First-principles data

AgPd2Zr6(001) slab in I4/mmm | r2SCAN meta-GGA | surface formation energy 1.41 J/m^2